Relaxed structures from a DFT study of these cases:
- bis(acetylacetonato)dioxomolybdenum adsorbed on a full inhibitor layer of acetylacetone (enol) (bound by Hacac + OH* → C5H7O2* + H2O; 3.6 per nm²) on amorphous Al2O3 with 7.2 OH per nm²
- the reaction O-H* + MoO2(acac)2 → O-MoO2(acac)* + Hacac (MoO2(acac)2 = bis(acetylacetonato)dioxomolybdenum) at a full inhibitor layer of acetylacetone (enol) (bound by Hacac + OH* → C5H7O2* + H2O; 3.6 per nm²) on amorphous Al2O3 with 7.2 OH per nm²
- bis(acetylacetonato)dioxomolybdenum adsorbed on a full inhibitor layer of acetylacetone (enol) (bound by Hacac + OH* → C5H7O2* + H2O; 3.6 per nm²), less one molecule per cell, on amorphous Al2O3 with 7.2 OH per nm²
- the reaction O-H* + MoO2(acac)2 → O-MoO2(acac)* + Hacac (MoO2(acac)2 = bis(acetylacetonato)dioxomolybdenum) at a full inhibitor layer of acetylacetone (enol) (bound by Hacac + OH* → C5H7O2* + H2O; 3.6 per nm²), less one molecule per cell, on amorphous Al2O3 with 7.2 OH per nm²

They can include metastable forms and reference structures, such as a clean host or a free molecule. Learned potentials proposed many of the starting structures, and made any amorphous part.

A slab (Al36C15H32O64), relaxed in r2SCAN+rVV10 with the first 52 atoms held:
147
Lattice="10.3634 0 0 -0.0736 10.699 0 0 0 30" pbc="T T F"
H 0.559 4.656 6
H 9.607 0.713 6.199
H 5.632 10.403 6.731
O 0.467 5.129 6.829
O 9.748 10.666 6.761
H 9.216 6.821 7.071
O 5.081 10.394 7.52
H 5.85 3.325 7.611
H 1.074 0.032 7.696
O 8.667 6.339 7.703
O 9.895 2.857 7.856
O 7.309 9.059 7.923
O 7.394 1.112 8.008
O 5.21 2.731 8.013
O 2.407 3.369 8.13
Al 9.449 4.684 8.081
Al 1.776 5.05 8.104
O 2.843 6.349 8.106
Al 8.641 10.293 8.097
O 1.708 0.529 8.281
Al 1.059 2.227 8.485
Al 5.694 1.061 8.626
O 7.882 4.029 8.639
O 9.609 8.793 8.656
Al 8.473 2.212 8.85
Al 5.698 9.097 8.78
Al 8.071 7.672 8.858
O 3.776 9.044 9.201
Al 3.864 3.176 9.336
O 0.419 4.942 9.326
O 9.387 0.712 9.424
Al 3.141 7.388 9.432
O 4.031 1.361 9.509
O 6.329 7.542 9.528
Al 2.936 10.63 9.5
O 5.972 10.427 9.972
Al 6.879 4.149 10.114
O 0.801 2.328 10.245
O 5.134 4.168 10.174
Al 10.305 8.272 10.16
O 1.593 7.613 10.329
O 9.011 7.104 10.36
O 7.605 2.534 10.503
O 2.728 4.054 10.619
Al 0.226 0.58 10.739
O 4.096 6.629 10.674
Al 0.954 4.024 10.781
O 1.936 10.629 10.955
O 7.274 5.504 11.122
Al 5.875 6.843 11.183
O 9.971 9.604 11.252
Al 4.009 4.947 11.604
Al 5.901 10.112 11.638
Al 8.884 5.951 11.721
O 10.026 4.575 11.917
Al 8.026 1.829 12.083
Al 2.004 7.264 12.069
O 9.713 1.265 12.224
O 6.43 8.444 12.194
O 4.393 10.484 12.499
O 6.836 0.619 12.556
O 2.498 5.649 12.554
O 5.229 5.988 12.62
O 0.268 7.4 12.615
O 4.555 3.533 12.723
Al 2.548 10.397 12.685
Al 10.099 9.104 12.894
O 2.718 8.541 13.068
O 7.73 3.161 13.189
O 2.358 1.366 13.382
O 8.618 5.921 13.593
O 0.836 10.227 13.579
Al 6.057 3.293 13.74
Al 0.318 1.196 13.765
Al 3.532 2.565 13.808
Al 9.592 4.315 13.78
Al 7.129 8.451 13.878
Al 5.4 0.213 14.003
O 0.365 2.955 14.03
O 8.884 8.525 14.018
Al 2.31 5.318 14.281
Al 5.172 6.116 14.324
Al 10.017 6.99 14.387
O 5.096 1.881 14.472
H 1.211 3.239 14.486
O 0.593 5.486 14.499
O 6.721 9.974 14.693
O 2.733 3.741 14.802
O 6.54 7.117 14.841
O 6.048 4.657 14.851
O 3.518 6.557 14.874
Al 2.898 8.315 14.932
O 4.025 9.879 14.942
O 9.349 1.023 15.066
O 1.004 8.067 15.14
Al 7.575 5.565 15.33
O 8.742 4.14 15.44
H 0.635 8.823 15.617
Al 7.956 0.049 15.812
H 4.19 9.875 15.899
O 7.371 1.755 16.101
Al 9.056 2.547 16.111
O 9.122 6.633 16.085
O 0.515 2.483 16.603
H 6.677 1.955 16.73
O 3.083 8.502 16.74
O 9.152 9.837 16.823
H 3.043 2.664 16.933
H 0.988 5.14 16.875
H 1.294 6.87 16.947
H 2.676 0.955 17.121
O 6.829 5.688 17.077
C 9.621 6.235 17.232
H 3.289 7.664 17.157
O 6.588 10.286 17.213
C 0.724 6.065 17.402
C 2.568 1.936 17.598
C 1.111 2.25 17.698
H 0.842 8.821 17.901
O 8.698 2.72 17.986
C 9.15 9.461 18.053
C 7.416 5.766 18.188
C 8.803 5.932 18.304
C 6.745 9.752 18.349
H 0.974 5.956 18.456
H 4.724 9.136 18.546
H 3.056 1.91 18.571
C 0.129 9.176 18.646
C 8.002 9.366 18.835
C 0.445 2.269 18.933
C 9.441 2.521 19.004
H 0.525 10.125 19.026
C 5.506 9.574 19.173
H 9.27 5.765 19.264
H 5.688 6.275 19.301
C 6.556 5.622 19.407
H 6.181 4.596 19.458
H 0.066 8.478 19.48
H 5.143 10.559 19.48
H 1.001 2.085 19.841
H 8.086 8.969 19.837
H 5.678 8.969 20.061
H 7.9 1.88 20.32
C 8.746 2.57 20.333
H 7.09 5.86 20.326
H 8.341 3.573 20.486
H 9.41 2.321 21.158

A slab (Al36C15H32O64), relaxed in r2SCAN+rVV10 with the first 52 atoms held:
147
Lattice="10.3634 0 0 -0.0736 10.699 0 0 0 30" pbc="T T F"
H 0.559 4.656 6
H 9.607 0.713 6.199
H 5.632 10.403 6.731
O 0.467 5.129 6.829
O 9.748 10.666 6.761
H 9.216 6.821 7.071
O 5.081 10.394 7.52
H 5.85 3.325 7.611
H 1.074 0.032 7.696
O 8.667 6.339 7.703
O 9.895 2.857 7.856
O 7.309 9.059 7.923
O 7.394 1.112 8.008
O 5.21 2.731 8.013
O 2.407 3.369 8.13
Al 9.449 4.684 8.081
Al 1.776 5.05 8.104
O 2.843 6.349 8.106
Al 8.641 10.293 8.097
O 1.708 0.529 8.281
Al 1.059 2.227 8.485
Al 5.694 1.061 8.626
O 7.882 4.029 8.639
O 9.609 8.793 8.656
Al 8.473 2.212 8.85
Al 5.698 9.097 8.78
Al 8.071 7.672 8.858
O 3.776 9.044 9.201
Al 3.864 3.176 9.336
O 0.419 4.942 9.326
O 9.387 0.712 9.424
Al 3.141 7.388 9.432
O 4.031 1.361 9.509
O 6.329 7.542 9.528
Al 2.936 10.63 9.5
O 5.972 10.427 9.972
Al 6.879 4.149 10.114
O 0.801 2.328 10.245
O 5.134 4.168 10.174
Al 10.305 8.272 10.16
O 1.593 7.613 10.329
O 9.011 7.104 10.36
O 7.605 2.534 10.503
O 2.728 4.054 10.619
Al 0.226 0.58 10.739
O 4.096 6.629 10.674
Al 0.954 4.024 10.781
O 1.936 10.629 10.955
O 7.274 5.504 11.122
Al 5.875 6.843 11.183
O 9.971 9.604 11.252
Al 4.009 4.947 11.604
Al 5.9 10.114 11.639
Al 8.884 5.951 11.722
O 10.025 4.574 11.917
Al 8.028 1.829 12.084
Al 2.002 7.263 12.069
O 9.713 1.263 12.224
O 6.43 8.445 12.194
O 4.392 10.482 12.499
O 6.833 0.623 12.558
O 2.496 5.649 12.552
O 5.229 5.988 12.619
O 0.266 7.398 12.615
O 4.557 3.533 12.721
Al 2.547 10.395 12.687
Al 10.097 9.103 12.894
O 2.717 8.539 13.068
O 7.735 3.163 13.19
O 2.355 1.366 13.381
O 8.616 5.92 13.593
O 0.836 10.224 13.579
Al 6.058 3.289 13.742
Al 0.321 1.194 13.767
Al 3.531 2.566 13.804
Al 9.583 4.311 13.78
Al 7.127 8.45 13.878
Al 5.395 0.212 14.005
O 0.36 2.954 14.031
O 8.882 8.524 14.018
Al 2.307 5.318 14.279
Al 5.171 6.113 14.323
Al 10.015 6.989 14.39
O 5.091 1.881 14.47
H 1.205 3.24 14.487
O 0.591 5.485 14.5
O 6.717 9.972 14.693
O 2.733 3.742 14.797
O 6.048 4.655 14.85
O 6.537 7.117 14.84
O 3.517 6.555 14.872
Al 2.895 8.312 14.934
O 4.016 9.882 14.942
O 9.357 1.019 15.073
O 1.002 8.067 15.141
Al 7.574 5.566 15.331
O 8.742 4.141 15.444
H 0.632 8.822 15.619
Al 7.948 0.057 15.808
H 4.173 9.88 15.901
O 7.363 1.768 16.064
Al 9.059 2.545 16.109
O 9.118 6.636 16.085
O 0.517 2.506 16.608
H 6.666 1.973 16.689
O 3.083 8.492 16.741
O 9.128 9.833 16.827
H 3.034 2.82 16.939
H 0.997 5.18 16.858
H 1.286 6.908 16.987
O 6.823 5.691 17.075
H 3.33 7.66 17.148
H 2.749 1.107 17.195
C 9.615 6.243 17.236
O 6.572 10.322 17.21
C 0.718 6.084 17.412
C 2.59 2.099 17.632
C 1.12 2.347 17.713
H 0.817 8.846 17.923
O 8.684 2.677 17.978
C 9.122 9.479 18.064
C 7.406 5.776 18.187
C 8.794 5.937 18.305
C 6.722 9.804 18.355
H 0.961 5.946 18.464
H 3.071 2.136 18.608
H 4.704 9.186 18.572
C 0.1 9.2 18.664
C 7.974 9.407 18.846
C 0.45 2.38 18.945
C 9.432 2.546 19.005
H 0.49 10.15 19.046
C 5.48 9.659 19.181
H 9.257 5.771 19.268
H 5.992 4.722 19.375
C 6.538 5.668 19.402
H 5.793 6.467 19.361
H 5.107 10.655 19.437
H 0.034 8.501 19.498
H 1.011 2.257 19.86
H 8.054 9.028 19.855
H 5.651 9.098 20.098
C 8.722 2.545 20.325
H 7.102 5.749 20.33
H 8.12 1.634 20.393
H 8.033 3.39 20.369
H 9.409 2.58 21.168

A slab (Al36C25H46MoO70), relaxed in r2SCAN+rVV10 with the first 52 atoms held:
178
Lattice="10.3634 0 0 -0.0736 10.699 0 0 0 32.5" pbc="T T F"
H 0.559 4.656 6
H 9.607 0.713 6.199
H 5.632 10.403 6.731
O 0.467 5.129 6.829
O 9.748 10.666 6.761
H 9.216 6.821 7.071
O 5.081 10.394 7.52
H 5.85 3.325 7.611
H 1.074 0.032 7.696
O 8.667 6.339 7.703
O 9.895 2.857 7.856
O 7.309 9.059 7.923
O 7.394 1.112 8.008
O 5.21 2.731 8.013
O 2.407 3.369 8.13
Al 9.449 4.684 8.081
Al 1.776 5.05 8.104
O 2.843 6.349 8.106
Al 8.641 10.293 8.097
O 1.708 0.529 8.281
Al 1.059 2.227 8.485
Al 5.694 1.061 8.626
O 7.882 4.029 8.639
O 9.609 8.793 8.656
Al 8.473 2.212 8.85
Al 5.698 9.097 8.78
Al 8.071 7.672 8.858
O 3.776 9.044 9.201
Al 3.864 3.176 9.336
O 0.419 4.942 9.326
O 9.387 0.712 9.424
Al 3.141 7.388 9.432
O 4.031 1.361 9.509
O 6.329 7.542 9.528
Al 2.936 10.63 9.5
O 5.972 10.427 9.972
Al 6.879 4.149 10.114
O 0.801 2.328 10.245
O 5.134 4.168 10.174
Al 10.305 8.272 10.16
O 1.593 7.613 10.329
O 9.011 7.104 10.36
O 7.605 2.534 10.503
O 2.728 4.054 10.619
Al 0.226 0.58 10.739
O 4.096 6.629 10.674
Al 0.954 4.024 10.781
O 1.936 10.629 10.955
O 7.274 5.504 11.122
Al 5.875 6.843 11.183
O 9.971 9.604 11.252
Al 4.009 4.947 11.604
Al 5.923 10.119 11.65
Al 8.877 5.955 11.72
O 10.02 4.583 11.906
Al 8.048 1.826 12.075
Al 1.992 7.266 12.069
O 9.734 1.259 12.232
O 6.436 8.448 12.208
O 2.489 5.652 12.535
O 4.398 10.453 12.524
O 6.892 0.593 12.566
O 5.221 5.99 12.614
O 0.26 7.425 12.633
O 4.58 3.519 12.716
Al 2.54 10.373 12.68
Al 10.08 9.123 12.898
O 2.727 8.524 13.078
O 7.747 3.145 13.191
O 2.37 1.352 13.38
O 8.616 5.939 13.585
O 0.856 10.216 13.558
Al 0.395 1.204 13.75
Al 3.536 2.572 13.79
Al 6.074 3.25 13.762
Al 9.598 4.317 13.765
Al 7.111 8.461 13.903
O 0.387 2.966 13.978
Al 5.305 0.169 14.058
O 8.868 8.578 14.05
Al 2.306 5.324 14.259
Al 5.177 6.098 14.319
Al 10.009 7.003 14.4
O 5.066 1.848 14.467
H 1.218 3.255 14.461
O 0.593 5.504 14.468
O 2.731 3.752 14.757
O 6.062 4.645 14.823
O 6.531 7.113 14.835
O 6.642 9.982 14.751
O 3.521 6.55 14.857
Al 2.876 8.26 14.933
O 3.953 9.814 15.036
O 9.473 0.991 15.101
O 1.009 8.081 15.16
Al 7.582 5.556 15.306
O 8.778 4.148 15.421
Al 7.957 0.225 15.601
H 0.689 8.787 15.738
O 7.389 1.854 16.008
H 4.09 10.024 15.981
Al 9.114 2.572 16.145
O 9.122 6.639 16.078
O 0.59 2.603 16.548
H 0.982 5.093 16.678
H 3.044 1.767 16.803
H 6.782 1.908 16.803
O 2.944 8.23 16.843
O 6.828 5.65 17.027
H 1.319 6.785 17.004
H 3.102 3.467 17.187
C 9.634 6.131 17.184
O 7.954 10.151 17.172
C 0.727 5.935 17.328
C 2.731 2.502 17.544
C 1.25 2.545 17.633
O 1.322 10.284 17.556
O 4.024 10.45 17.881
O 8.801 2.678 17.995
O 5.982 1.872 18.127
C 7.436 5.582 18.125
C 8.824 5.73 18.228
Mo 2.678 9.427 18.152
H 0.975 5.672 18.35
H 3.194 2.255 18.496
C 7.93 10.137 18.46
H 8.722 8.175 18.681
H 9.905 9.469 18.705
C 0.615 2.576 18.884
C 9.602 2.667 18.991
C 6.257 1.229 19.146
H 9.306 5.428 19.145
H 3.445 6.422 19.078
C 8.91 9.184 19.056
H 6.067 4.363 19.159
C 7.201 0.167 19.319
C 6.587 5.312 19.32
O 3.184 5.514 19.413
H 5.831 6.095 19.36
O 1.504 8.097 19.4
O 4.096 7.908 19.47
H 1.219 2.524 19.778
H 8.891 9.188 20.145
O 2.582 10.49 20.098
H 4.474 1.278 20.282
H 7.956 3.103 20.29
H 7.151 5.294 20.252
C 5.503 1.634 20.401
C 8.984 2.76 20.362
H 7.269 10.586 20.355
H 5.479 2.722 20.465
H 0.732 5.961 20.512
C 1.142 8.055 20.614
H 3.33 3.366 20.732
C 3.45 5.481 20.697
C 4.337 7.758 20.695
H 8.98 1.77 20.825
H 9.688 6.977 20.777
H 4.868 9.8 20.948
H 9.56 3.432 21.003
C 0.374 6.839 21.048
C 2.033 10.261 21.213
H 5.922 1.225 21.322
C 3.056 4.212 21.36
C 4.021 6.541 21.362
H 6.099 8.64 21.435
C 5.025 8.85 21.45
H 1.967 4.189 21.468
C 1.372 9.075 21.542
H 1.598 1.511 21.881
H 0.44 6.684 22.125
C 2.196 0.666 22.232
H 3.229 1.013 22.308
H 3.511 4.115 22.344
H 4.23 6.443 22.418
H 4.701 8.891 22.491
H 0.988 8.952 22.546
H 1.833 0.36 23.212

A slab (Al36C20H38MoO68), relaxed in r2SCAN+rVV10 with the first 52 atoms held:
163
Lattice="10.3634 0 0 -0.0736 10.699 0 0 0 32.5" pbc="T T F"
H 0.559 4.656 6
H 9.607 0.713 6.199
H 5.632 10.403 6.731
O 0.467 5.129 6.829
O 9.748 10.666 6.761
H 9.216 6.821 7.071
O 5.081 10.394 7.52
H 5.85 3.325 7.611
H 1.074 0.032 7.696
O 8.667 6.339 7.703
O 9.895 2.857 7.856
O 7.309 9.059 7.923
O 7.394 1.112 8.008
O 5.21 2.731 8.013
O 2.407 3.369 8.13
Al 9.449 4.684 8.081
Al 1.776 5.05 8.104
O 2.843 6.349 8.106
Al 8.641 10.293 8.097
O 1.708 0.529 8.281
Al 1.059 2.227 8.485
Al 5.694 1.061 8.626
O 7.882 4.029 8.639
O 9.609 8.793 8.656
Al 8.473 2.212 8.85
Al 5.698 9.097 8.78
Al 8.071 7.672 8.858
O 3.776 9.044 9.201
Al 3.864 3.176 9.336
O 0.419 4.942 9.326
O 9.387 0.712 9.424
Al 3.141 7.388 9.432
O 4.031 1.361 9.509
O 6.329 7.542 9.528
Al 2.936 10.63 9.5
O 5.972 10.427 9.972
Al 6.879 4.149 10.114
O 0.801 2.328 10.245
O 5.134 4.168 10.174
Al 10.305 8.272 10.16
O 1.593 7.613 10.329
O 9.011 7.104 10.36
O 7.605 2.534 10.503
O 2.728 4.054 10.619
Al 0.226 0.58 10.739
O 4.096 6.629 10.674
Al 0.954 4.024 10.781
O 1.936 10.629 10.955
O 7.274 5.504 11.122
Al 5.875 6.843 11.183
O 9.971 9.604 11.252
Al 4.009 4.947 11.604
Al 5.925 10.115 11.642
Al 8.88 5.952 11.725
O 10.025 4.578 11.919
Al 8.046 1.83 12.081
Al 1.989 7.258 12.058
O 9.731 1.259 12.243
O 6.441 8.453 12.209
O 2.477 5.646 12.534
O 4.405 10.475 12.492
O 6.88 0.597 12.576
O 5.221 5.993 12.61
O 0.26 7.416 12.633
O 4.577 3.527 12.712
Al 2.554 10.391 12.68
Al 10.096 9.12 12.901
O 2.735 8.529 13.032
O 7.748 3.152 13.194
O 2.356 1.376 13.361
O 8.617 5.94 13.593
O 0.867 10.22 13.561
Al 0.395 1.204 13.767
Al 3.533 2.579 13.788
Al 6.071 3.263 13.762
Al 9.584 4.315 13.792
Al 7.117 8.471 13.905
Al 5.347 0.201 14.017
O 0.367 2.961 14.037
O 8.876 8.58 14.048
Al 2.295 5.33 14.262
Al 5.172 6.105 14.313
Al 10.009 7.004 14.408
O 5.068 1.865 14.456
H 1.206 3.259 14.5
O 0.584 5.499 14.511
O 2.73 3.758 14.757
O 6.053 4.655 14.82
O 3.517 6.562 14.832
O 6.524 7.123 14.826
O 6.654 9.988 14.762
Al 2.888 8.282 14.863
O 3.908 9.896 14.936
O 1.027 8.071 15.13
O 9.495 0.994 15.16
Al 7.566 5.566 15.316
O 8.748 4.16 15.444
Al 7.971 0.213 15.644
H 0.716 8.747 15.758
H 3.89 10.223 15.855
O 7.371 1.845 15.985
O 9.073 6.664 16.09
Al 9.089 2.586 16.178
O 0.542 2.764 16.673
O 3.043 8.32 16.738
H 6.737 1.886 16.755
H 0.995 5.36 16.875
H 2.873 3.837 16.998
O 6.761 5.677 17.018
H 1.159 7.07 17.116
O 7.949 10.175 17.24
C 9.533 6.264 17.258
O 0.864 9.749 17.403
H 3.117 2.204 17.541
C 0.631 6.197 17.48
O 3.501 0.103 17.657
C 1.129 2.908 17.794
C 2.599 3.136 17.787
O 5.806 1.733 18.016
O 8.679 2.627 18.008
Mo 2.447 9.44 17.99
C 7.311 5.712 18.146
C 8.697 5.886 18.292
H 0.857 6.007 18.526
C 7.763 10.086 18.512
H 8.985 8.338 18.669
H 2.958 3.474 18.759
C 5.904 1.028 19.026
C 9.414 2.747 19.049
C 0.43 2.879 19.012
H 5.585 6.257 19.216
C 8.785 9.252 19.224
H 9.719 9.821 19.231
H 5.953 4.537 19.256
C 6.399 5.535 19.318
H 9.148 5.707 19.258
C 6.772 10.675 19.28
O 2.863 7.913 19.353
H 3.951 1.399 19.79
H 0.982 2.981 19.936
O 1.896 10.317 19.883
C 4.969 1.363 20.177
H 8.492 9.012 20.246
H 7.838 3.423 20.311
H 2.368 5.521 20.284
H 6.903 5.668 20.275
H 6.768 10.328 20.306
C 8.69 2.744 20.362
H 8.279 1.745 20.532
H 5.219 2.362 20.548
C 2.471 7.626 20.54
H 5.022 0.655 21.004
H 3.882 6.093 20.95
C 2.8 6.237 20.988
C 1.576 9.845 21.011
H 9.341 3.022 21.19
C 1.804 8.511 21.379
H 0.105 0.508 21.496
C 1.009 0.11 21.963
H 2.438 6.03 21.993
H 1.682 0.955 22.119
H 1.509 8.177 22.363
H 0.686 10.353 22.919
